* Sr4SbTe3 (space group Pm-3m), neutral Sr vacancy (next to 6 Te), 32-atom cell: r²SCAN+SOC electronic DOS in a window of about ±0.4 eV centered on the Fermi energy 0.824 states/eV per atom